[r²SCAN, from the Fermi surface] Y2IrGa3 (No. 194): mean plasma frequency = 2.72 eV
[r2SCAN] Cu2ZrGa (No. 225): bulk modulus = 142 GPa
[derived from Berry phases for the Born charges (r²SCAN+U)] Al3VO6 (No. 146): largest principal Born charge of V = 3.53 e
[anisotropic Eliashberg theory in r²SCAN] CuNb2CS2 (P3m1): superconducting temperature by anisotropic Eliashberg theory in r2SCAN, with any correction for spin-orbit coupling = 3.2 K
[PBEsol] CaLaGe3 (No. 69): bulk modulus = 52 GPa
[harmonic phonons (r²SCAN+U, with PBEsol+U's Born charges)] NiSeO4 (nickel selenate) (No. 63): lowest optical phonon at Γ (negative if imaginary) by r2SCAN+U = 129 cm⁻¹, highest phonon at Γ without the LO shift by r2SCAN+U = 939 cm⁻¹, lowest phonon among the waves that double the cell (negative if imaginary) by r2SCAN+U = 88 cm⁻¹, most imaginary phonon (negative, or 0 if there is none) by r2SCAN+U = 0 cm⁻¹, top of the phonon spectrum by r2SCAN+U = 950 cm⁻¹, mean phonon frequency by r2SCAN+U = 406 cm⁻¹
[r²SCAN+U] CuMg4O2(AsO4)2 (No. 2): volume = 12.2 Å³/atom
[r2SCAN] AgAl3As2Te2 (P-4m2): density = 4.64 g/cm³, energy above competing phases = 34 meV/atom, cohesive energy = 3.49 eV/atom
[Meep, on r²SCAN with the gap of VASP's r²SCAN+rVV10] ordered In0.75Ga0.25P (No. 215), gap: own, wavelength: 193, period: 100, width: 30, height: 150: wire-grid extinction ratio at 193 nm = 20.2 dB, wire-grid transmittance at 193 nm = 36 %
[r²SCAN+rVV10] sulphotsumoite (Bi3Te2S): formation energy = -0.23 eV/atom
[phonons alone in r²SCAN, at 300 K] LiCd3 (No. 194): mean free path of electrons at 300 K in r2SCAN, with any correction for spin-orbit coupling = 16.8 nm, phonon-limited resistivity at 300 K in r2SCAN, with any correction for spin-orbit coupling = 7.56 μΩ cm
[strained cells' stresses (r²SCAN+rVV10)] SbAs3Se6 (No. 11): longitudinal modulus, as AMSET was given it = 42 GPa
[r²SCAN+rVV10] Ba6Rh2Ag (No. 162): formation energy = -0.17 eV/atom
[DD-r²SCANH with spin-orbit coupling] TaNb3V4O20 (Pm): computed band gap = 4.04 eV
[PBEsol+U, on the structure from r²SCAN+rVV10] Cd2MnTe3 (No. 156): electronic permittivity = 8.06
[r²SCAN0] Zn3Ta2O8 (No. 15): static dielectric constant = 12.6
[PBEsol] orthorhombic magnesium germanium nitride: shear modulus = 84 GPa, Young's modulus = 213 GPa
[r²SCAN, for the best-conducting or the mean polarisation] Ca3Ni4As4 (No. 71) (remark: above a zero of ε1 at 1.02 eV that is too damped to count): energy of the lowest plasmon for the best-conducting or the mean polarisation = 16.27 eV
[r2SCAN] YBi(AsO4)2 (I-4m2): shear modulus = 48 GPa, Young's modulus = 128 GPa
[PBEsol, with HSE06's band energies] CsRb(SH)2 (No. 87) (remark: not converged): size of the Seebeck coefficient with 10¹⁸ electrons per cm³, by that model = 360 μV/K
[a learned potential, in random cells that it relaxed and DFT didn't] AgMg2GaS4 (No. 121), pair: Ag Mg: ordering energy by a learned potential, in cells that it relaxed and DFT didn't = 38 meV per atom
[G0W0 from r²SCAN] ZrSiTe (zirconium silicon telluride) (No. 129): lifetime of electrons at 2 eV by G0W0 = 9.7 fs, inelastic mean free path of electrons at 2 eV by G0W0 = 3.9 nm, inelastic mean free path of electrons at 5 eV by G0W0 = 1.1 nm, lifetime of holes at 2 eV by G0W0 = 10.2 fs, inelastic mean free path of holes at 2 eV by G0W0 = 4.1 nm
[r²SCAN+DMFT at 600 K with a fixed double counting, paramagnetic, with an assumed rate for phonons] FeIr8 (No. 139) (remark: with mostly assumed scattering): resistivity at 600 K by DMFT = 10 μΩ cm, Seebeck coefficient at 600 K by DMFT = 5.9 μV/K
[Boltzmann equation in r²SCAN+rVV10] Ag2CdSiTe3Se (No. 8): share of the lattice thermal conductivity that is tunnelling between modes at 300 K by the Boltzmann equation in r2SCAN = 20.29 %, ratio of the lattice thermal conductivity in r2SCAN with dispersion forces at 300 K in the best direction to that in the worst = 1.38, lattice thermal conductivity in r2SCAN with dispersion forces at 300 K in the worst direction = 0.44 W/(m K), mean width of the phonons, as a share of their frequency, in r2SCAN with dispersion forces at 300 K = 7.1 %, mean lattice thermal conductivity at 300 K by the Boltzmann equation in r2SCAN = 0.55 W/(m K)